First-principles data

1. Si(100)-(2×1):Cl with one Cl on each dimer atom, etch step (*Ge)SiCl3 + *Si-Cl → *Ge-*Si + SiCl4(g), where the two that stay were already bonded before the step (SiCl4 leaving, with a neighbour's Cl; once the site has reacted with 2 Cl2; Ge in place of two of the site's Si neighbours), A = 1.18 nm² per surface cell: r²SCAN+rVV10 (remark: not checked against measurements; includes the strain of a crowded layer; the atom is taken from another neighbour than the equation's) reaction energy (to the separated products, at the best site found) -1.52 eV
2. the reaction Mo(NH3)Cp2* → Mo(NH2)Cp2* + H* on Mo/N-terminated β-Mo2N(001): RPBE//rev-vdW-DF2 (remark: this method puts whole depositions too far uphill; an adsorbate's ring lies on the surface, and has nearly left its metal) reaction energy (each species adsorbed separately) -0.94 eV
3. dissociation of adsorbed C2H5 into adsorbed CH3 and CH2 on the Al-terminated (110) surface of D0₂₃ ZrAl3: RPBE//rev-vdW-DF2 (remark: not checked against measurements) reaction energy (each species adsorbed separately) -0.27 eV
4. Nb(CH3)* → Nb* + CH3* on the Si-terminated NbSi2(10-12) surface with 9.8 Si nm⁻² preadsorbed, lateral cell area: 1.53 nm²: optB88-vdW//rev-vdW-DF2 (remark: this method puts whole depositions too far uphill; the surface itself rearranges) reaction energy (each species adsorbed separately) -0.76 eV
5. a-As2Se3, reaction As-As + H2 → As-H + H-As of one molecule with one As-As bond, at one 2.51 Å bond picked for a low transition state and as typical, with the attacked As bonded to 1 Se and 2 As, and the leaving As to 2 Se and 1 As at angles of 89° and 107° to the bond: PBE0-D3(BJ) on r²SCAN+rVV10 geometries (remark: the same calculation in r2SCAN+rVV10 missed its lab check on reaction energies; a learned potential made the glass) reaction energy (from the free gas and the empty glass, negative if favourable) 0.42 eV
6. elementary step cyclo-CH(O)CHCHCHCH* → (Cp)* + O* over Rh(100): optB88-vdW//rev-vdW-DF2 (remark: not checked against measurements) reaction energy (each species adsorbed separately) -0.77 eV
7. NiAl(110) with 1.1 Br per nm² on its terrace, etch step *Ni + *Br → NiBr(g) (the Ni is an adatom, and takes Br from the terrace), 0.92 nm² cell: RPBE//r²SCAN+rVV10 (remark: not checked against measurements; another form of the site takes a further ligand with no barrier) reaction energy (to the adsorbed products, before desorption) -0.49 eV
8. H-covered Ge(110), reaction H* + H* → H2(g) (recombinative desorption) at two top atoms that face each other across a trough (Ge-H and Sn-H), 1.36 nm² cell: r²SCAN+rVV10 (remark: not checked against measurements) reaction energy (to the separated products) 1.33 eV, reaction energy (to the adsorbed products, before desorption) 1.29 eV, desorption energy of the gaseous product 0.04 eV
9. MoOBr3* → MoBr3* + O* on the Si-terminated (10-11) surface of hexagonal MoSi2: r²SCAN+rVV10//rev-vdW-DF2 (remark: this method puts whole depositions too far uphill; the surface itself rearranges) reaction energy (each species adsorbed separately) -0.22 eV
10. β-PbF2(111), ligand transfer F* + HCl → Cl* + HF, which hands Cl to a top Pb atom (originally bonded to 7 F), 1.35 nm² cell: r²SCAN+rVV10 (remark: not checked against measurements; may include a rearrangement of the surface; other bonds change too) reaction energy (from the separated reactants to the separated products) -0.48 eV
11. elementary step SiHI2* → SiI2* + H* on RuSi(110) (CsCl structure, Ru/Si termination) precovered with 10.3 Si nm⁻², lateral cell area: 0.97 nm²: optB88-vdW//rev-vdW-DF2 (remark: not checked against measurements) reaction energy (each species adsorbed separately) -0.63 eV
12. amorphous HfF4, ligand transfer F* + Sn(acac)2 → acac* + SnF(acac), which hands acac to a top Hf atom (originally bonded to 6 F), A = 1.39 nm² per surface cell: rev-vdW-DF2//r²SCAN+rVV10 (remark: not checked against measurements; one site of one small amorphous model) reaction energy (from the separated reactants to the separated products) -1.05 eV
13. Ge(111) surface with each topmost Ge atom bonded to one H atom, etch step (*Ge)GeCl3 → *GeCl + GeCl2(g) (GeCl2 leaving; once the site has reacted with 2 HCl), 1.25 nm² slab model: HSE06-D3(BJ)//r²SCAN+rVV10 (remark: r2SCAN+rVV10 missed its lab check on desorption; may include the relief of strain in an etched pit) reaction energy (to the separated products) 1.09 eV
14. hydroxylated anatase TiO2(001) carrying 4.7 singly coordinated OH per nm², etch step *Ti + *OH + HCl(g) → *Ti-Cl + H2O(g) (HCl turning OH into H2O), A = 1.28 nm² per surface cell: HSE06-D3(BJ)//r²SCAN+rVV10 (remark: not checked against measurements; other bonds change too) reaction energy (from the separated reactants to the separated products, at the best site found) -0.15 eV
15. reaction Al(CH3CH(CH2)CH3)Cl2* → Al(CH3CH(CH2)CH3)Cl* + Cl* on Al/Cu-terminated η2-CuAl(001) (axes b < c < a): RPBE//rev-vdW-DF2 (remark: this method puts whole depositions too far uphill) reaction energy (each species adsorbed separately) 0.14 eV
16. hydroxylated bixbyite In2O3(111) with 3.4 bridging OH/nm², reaction O-H* + O-InMe(dmp)* → (O)2In(dmp)* + CH4 (later ligand exchange; following O-H* + InMe2(dmp) → O-InMe(dmp)* + CH4; the grafted In is bonded to one O and one OH of the surface; dmp = 3-dimethylaminopropyl), lateral cell area of 1.78 nm²: ωB97M-V//r²SCAN+rVV10 (remark: not checked against measurements; may be largely strain) reaction energy (to the separated products) 1.82 eV, reaction energy (to the adsorbed products, before desorption) 1.56 eV, desorption energy of the gaseous product 0.27 eV
17. the reaction CH3C(O)CHCCH* → CH2C(O)CHCCH* + H* on Sc/Si-terminated ScSi(010) (axes c < a < b): rev-vdW-DF2 (remark: not checked against measurements) reaction energy (each species adsorbed separately) 0.09 eV
18. bare β-Si3N4(0001), etch step *Si + *NH2 + HBr(g) → *Si-Br + NH3(g) (HBr turning NH2 into NH3; once the site has reacted with 2 HBr), 1.50 nm² cell: rev-vdW-DF2//r²SCAN+rVV10 (remark: not checked against measurements; a ligand bridges two atoms, which the equation doesn't show; the surface is metastable, as it has a lower form) reaction energy (from the separated reactants to the separated products) -0.27 eV
19. SiClCH3* dissociation to SiCH3* + Cl* on the CoSi2(110) surface exposing both Co and Si: rev-vdW-DF2 (remark: not checked against measurements) reaction energy (each species adsorbed separately) -0.39 eV
20. clean GaN(10-10) apart from one Si atom occupying the nearest like top-layer site not bonded to the site, reaction CH3* + H* → CH4(g) (recombinative desorption) at two bonded surface atoms (Ga-CH3 and N-H), lateral cell area of 1.32 nm²: r²SCAN+rVV10 (remark: not checked against measurements) reaction energy (to the separated products) 1.67 eV, reaction energy (to the adsorbed products, before desorption) 1.39 eV, desorption energy of the gaseous product 0.28 eV
21. RuCl(CO)* dissociation to Ru(CO)* + Cl* on the RuAl(110) surface exposing both Al and Ru: r²SCAN+rVV10//rev-vdW-DF2 (remark: this method puts whole depositions too far uphill; the slab's lower magnetic state isn't used) reaction energy (each species adsorbed separately) 0.47 eV
22. the reaction CH2N* → HCN* + H* on Al-terminated Ni2Al3(10-11): rev-vdW-DF2 (remark: not checked against measurements) reaction energy (each species adsorbed separately) 0.16 eV
23. the reaction CH3CH2CH2C* → CH3CH2CHC* + H* on Ir(100): optB88-vdW//rev-vdW-DF2 (remark: not checked against measurements) reaction energy (each species adsorbed separately) -0.03 eV
24. PF3(ads) → PF2(ads) + F(ads) on Si-terminated Mo5Si3(110): r²SCAN+rVV10//rev-vdW-DF2 (remark: not checked against measurements) reaction energy (each species adsorbed separately) -1.02 eV
25. the reaction Si2H6* → SiH3SiH2* + H* on Co/Si-terminated CoSi(100) precovered with 3.4 CO per nm², 1.17 nm² cell: r²SCAN+rVV10//rev-vdW-DF2 (remark: not checked against measurements; it may split as it lands; the slab's lower magnetic state isn't used) reaction energy (each species adsorbed separately) -0.68 eV
26. α-cristobalite SiO2(101) surface with 4.9 single silanol groups/nm², reaction O-SiMe2(NMe2)* + O → O-SiOMe(NMe2)* + Me (ligand's substitution by a radical; following O-H* + SiMe2(NMe2)2 → O-SiMe2(NMe2)* + HNMe2; the grafted Si is bonded to one O of the surface), lateral cell size 1.63 nm²: HSE06-D3(BJ)//r²SCAN+rVV10 (remark: not checked against measurements) reaction energy (from the separated reactants to the separated products) -1.95 eV
27. Co(0001) with 1.2 F/nm² on the terrace, etch step *Co + *F → CoF(g) (the Co is an adatom, and takes F from the terrace), A = 0.84 nm² per surface cell: RPBE//r²SCAN+rVV10 (remark: not checked against measurements) reaction energy (to the adsorbed products, before desorption) -0.15 eV
28. reaction N2H4* → 2 NH2* on Ru(0001) precovered with 1.9 chd per nm², 1.59 nm² cell, chd: 1,3-cyclohexadiene: optB88-vdW//rev-vdW-DF2 (remark: not checked against measurements) reaction energy (each species adsorbed separately) -1.95 eV
29. hydroxylated α-Al2O3(0001), with 15.3 bridging OH per nm², reaction O-H* + AlMe3 → O-AlMe2* + CH4 (first ligand exchange), 1.37 nm² cell: ωB97M-V//r²SCAN+rVV10 (remark: not checked against measurements) reaction energy (from the separated reactants to the separated products, at the best site found) -2.63 eV
30. a-Si:H with 10 at.% H (H12Si108 model), reaction Si-H + HBr → Si-Br + H2 of one molecule with one Si-H bond, reacting bond 1.49 Å long, chosen for a low transition-state energy, attacked atom Si bonded to H (1.49 Å) and three Si (2.37, 2.42, 2.48 Å), leaving atom H bonded to 1 Si: r²SCAN on r²SCAN+rVV10 geometries (remark: the same calculation in r2SCAN+rVV10 missed its lab check on reaction energies; a learned potential made the glass; some cells of the glass have a lower form) reaction energy (from the free gas and the empty glass, with the by-product removed to the gas, negative if favourable) -0.67 eV
31. monoclinic ZrO2(-111) hydroxylated to 2.3 terminal OH/nm² and 2.3 bridging OH/nm², with 2.3 H2O/nm², reaction O-H* + AlCl3 → O-AlCl2* + HCl (first ligand exchange), lateral cell size 1.33 nm²: rev-vdW-DF2//r²SCAN+rVV10 (remark: not checked against measurements) reaction energy (from the separated reactants to the separated products, at the best site found) -1.95 eV
32. the reaction SiF3CH3* → SiF2CH3* + F* on Pt(111): RPBE//rev-vdW-DF2 (remark: not checked against measurements) reaction energy (each species adsorbed separately) 1.42 eV